DFT results

Task: estimate the rev-vdW-DF2 result for adsorbed SiH on Mo(111).
Answer: net Bader charge on the adsorbate -0.57 e, work function change on adsorption (one adsorbate per 1.2 nm²) 0.12 eV and highest harmonic wavenumber of the adsorbate 1258 cm-1

Q: What does r²SCAN give for an O atom (bonded to 2 In and 1 Ga; 3.16 Å from the defect) at interstitial H (charge +1; as a hydroxyl; nearest metals Zn at 2.4 Å, In at 2.5 Å, Zn at 2.6 Å, Ga at 3.3 Å and Ga at 3.7 Å) in low-density amorphous InGaZnO4 (4.75 g/cm³) (remark: not checked against measurements; a learned potential made the glass; without the cell's charged background, about 0.2 eV higher per unit of positive charge; with the core hole its sign may differ)?
A: The initial-state O 1s binding-energy shift (relative to its element's mean in the defect-free film) is 0.02 eV and the initial-state O 1s binding-energy shift (relative to the same atom without the defect) is 0.28 eV.